{"compound": "Ta2C", "system": "(10-10) surface slab, thickness ~11 Å, W replacing the outermost Ta atoms", "method": "rev-vdW-DF2", "electronic DOS in a window of about ±0.2 eV centered on the Fermi energy [states/eV per atom]": 0.572}
{"compound": "geikielite (MgTiO3)", "space_group": "R-3", "method": "DFT-PBE", "formation enthalpy [eV atom⁻¹]": -2.94, "measured": "formation enthalpy -1571.8 kJ/mol (298 K)"}